Simulation summary

titanium monosilicide (Pnma), V_Si–P complex, P coordinated by 2 Si and 7 Ti
functional: r²SCAN
shortest P-Si distance: 2.42 Å
shortest P-Ti distance: 2.52 Å
distance of P from the nearest ideal Si site (a vacated one): 0.01 Å